- AlPSe4 (P222, #16): r2SCAN+rVV10 shifted to the HSE06 gap n∞ 2.31, electronic part of the relative permittivity (εel) 5.35, n(589 nm) 2.45, Δn(λ → ∞) 0.124, Δn(589 nm) 0.124, direct optical absorption onset E_onset at 1 μm⁻¹ 2.74 eV
- PbPtCrO6 (P-31c, #163): r2SCAN shifted to the HSE06 gap n∞ 3.22, electronic part of the relative permittivity (εel) 10.4, n(589 nm) 3.42, Δn(λ → ∞) 0.062, Δn(589 nm) 0.666, direct optical absorption onset E_onset at 1 μm⁻¹ 1.42 eV
- K6U5V2O23 (P2_1/c, #14): r2SCAN shifted to the HSE06 gap n∞ 1.89, electronic part of the relative permittivity (εel) 3.56, n(589 nm) 1.94, Δn(λ → ∞) 0.085, Δn(589 nm) 0.089, Vd 23
- Na4MoO5 (P-1, #2): r2SCAN shifted to the HSE06 gap n∞ 1.88, electronic part of the relative permittivity (εel) 3.54, n(589 nm) 1.94, Δn(λ → ∞) 0.092, Δn(589 nm) 0.107, Vd 23